Compound & Symmetry & System & measured & Method & Formation energy from the elements [eV atom⁻¹] \\
\hline
Mn$_{3}$Nb$_{6}$O$_{11}$ & No. 164 & - & - & r²SCAN+U & -2.46 \\
Ba$_{4}$Hf$_{3}$O$_{10}$ & No. 139 & - & - & r2SCAN & -3.56 \\
In$_{x}$Sc$_{1-x}$N (x = 0.933) & No. 186 & random-alloy phase & - & r2SCAN & -0.22 \\
AgSb & Cmcm & - & - & r²SCAN+rVV10 & 0.10 \\
Pd$_{1-x}$Ag$_{x}$ (x = 0.746) & No. 225 & random-alloy phase & - & r2SCAN & -0.06 \\
CuGa(Te$_{1-x}$S$_{x}$)$_{2}$ (x = 0.625) & No. 122 & random-alloy phase & - & r²SCAN+rVV10 & -0.51 \\
Ba$_{2}$MgPt & No. 160 & - & - & r²SCAN+rVV10 & -0.49 \\
Y0.25Zr0.75B2 & P6/mmm & random alloy & - & r2SCAN & -0.95 \\
Ca$_{3}$Cu & No. 63 & - & - & r²SCAN+rVV10 & -0.01 \\
Mg$_{2}$Sn$_{2}$As$_{3}$P & No. 5 & - & - & r²SCAN+rVV10 & -0.40 \\
UOBr$_{2}$ & No. 8 & - & UOBr2 (phase not stated): formation enthalpy -973.6 kJ/mol (298 K) & r²SCAN+rVV10 & -2.40 \\
LiTl$_{2}$AsS$_{4}$ & No. 70 & - & - & r²SCAN+rVV10 & -0.50 \\
CdSe$_{1-x}$S$_{x}$ (x = 0.886) & No. 216 & random-alloy phase & - & r²SCAN+rVV10 & -0.78 \\
BaAl$_{2}$Ge$_{0.5}$Si$_{1.5}$ & No. 139 & random-alloy phase & - & r2SCAN & -0.39 \\
SbTeBr & No. 156 & - & - & r²SCAN+rVV10 & -0.39 \\
HfRhGa & No. 189 & - & - & r2SCAN & -0.87 \\
Sc$_{5}$AsS$_{4}$ & No. 71 & - & - & r2SCAN & -2.01 \\
V$_{x}$Ru$_{1-x}$O$_{2}$ (x = 0.5) & No. 51 & random-alloy phase & - & r²SCAN+U & -1.86 \\
CaMn(CO$_{3}$)$_{2}$ & No. 148 & - & - & r²SCAN+U & -2.19 \\
V5S3Se & I4/m & random alloy & - & r2SCAN & -1.02 \\
TlHgF$_{6}$ & No. 2 & - & - & r²SCAN+rVV10 & -1.60 \\
Fe$_{x}$Sc$_{1-x}$F$_{3}$ (x = 0.25) & No. 167 & random-alloy phase & - & r²SCAN+U & -3.86 \\
Cr2Ga0.5Al0.5C & P63/mmc & random alloy & - & r2SCAN & -0.10 \\
Chevrel-phase BaMo$_{6}$S$_{8}$ & - & - & - & r2SCAN & -1.06 \\
CuW$_{x}$Mo$_{1-x}$O$_{4}$ (x = 0.25) & No. 2 & random-alloy phase & - & r2SCAN & -1.69 \\
Ag$_{2}$BeSnSe$_{4}$ & No. 82 & - & - & r²SCAN+rVV10 & -0.43 \\
Mg0.143Zn0.857V2O6 & C2/m & random alloy & - & r2SCAN & -2.38 \\
CsF·2H$_{2}$O & No. 26 & - & - & r²SCAN+rVV10 & -1.55 \\
Al2.5In1.5C3 & R-3m & random alloy & - & r2SCAN & 0.28 \\
ScRuP & No. 189 & - & - & r2SCAN & -1.29 \\
spinel nickel orthogermanate & - & - & - & r²SCAN+U & -1.59 \\
nickeline (nickel monoarsenide) & No. 194 & - & formation enthalpy -72 kJ/mol (hexagonal, 298 K) & r2SCAN & -0.29 \\